{"formula": "1T-MoS2", "xc": "G₀W₀@r²SCAN", "reduction in band dispersion at EF by G₀W₀ corrections to r²SCAN [%]": 0.00, "occupied band width W_occ (G0W0 starting from r²SCAN) [eV]": 7.08, "quasiparticle renormalization factor Z at EF from G₀W₀ on top of r²SCAN": 0.67}
{"formula": "SbO2", "sg": "Pbcn", "xc": "G₀W₀@r²SCAN", "reduction in band dispersion at EF by G₀W₀ corrections to r²SCAN [%]": 0.00, "occupied band width W_occ (G0W0 starting from r²SCAN) [eV]": 12.02, "quasiparticle renormalization factor Z at EF from G₀W₀ on top of r²SCAN": 0.64}
{"formula": "tetragonal KBa2Nb4O12", "sg": "No. 139", "xc": "G₀W₀@r²SCAN", "reduction in band dispersion at EF by G₀W₀ corrections to r²SCAN [%]": 2, "occupied band width W_occ (G0W0 starting from r²SCAN) [eV]": 0.49, "quasiparticle renormalization factor Z at EF from G₀W₀ on top of r²SCAN": 0.63}
{"formula": "tetragonal Rb2KBi3O9", "sg": "No. 123", "xc": "G₀W₀@r²SCAN", "reduction in band dispersion at EF by G₀W₀ corrections to r²SCAN [%]": -3, "occupied band width W_occ (G0W0 starting from r²SCAN) [eV]": 12.64, "quasiparticle renormalization factor Z at EF from G₀W₀ on top of r²SCAN": 0.51}
{"formula": "trigonal MoO2F", "sg": "No. 152", "xc": "G₀W₀@r²SCAN", "reduction in band dispersion at EF by G₀W₀ corrections to r²SCAN [%]": 4, "occupied band width W_occ (G0W0 starting from r²SCAN) [eV]": 1.12, "quasiparticle renormalization factor Z at EF from G₀W₀ on top of r²SCAN": 0.62}
{"formula": "cubic K3BaNb4O12", "sg": "No. 229", "xc": "G₀W₀@r²SCAN", "reduction in band dispersion at EF by G₀W₀ corrections to r²SCAN [%]": 1, "occupied band width W_occ (G0W0 starting from r²SCAN) [eV]": 0.41, "quasiparticle renormalization factor Z at EF from G₀W₀ on top of r²SCAN": 0.66}